Calculated properties

compound	space group	functional	remark	highest zone-center phonon [cm⁻¹]
BiTaS2	R-3m	PET-OMAD-S (machine-learned potential)	without LO-TO splitting	323
2H-AgCoO2	P63/mmc	DFT (PBE)	without LO-TO splitting	613
CrHfCN	R3m	SevenNet-l3i5 (machine-learned potential)	not the ground state; without LO-TO splitting	626
LuCo4P2	P4_2/mnm	SevenNet-l3i5 (machine-learned potential)	without LO-TO splitting	364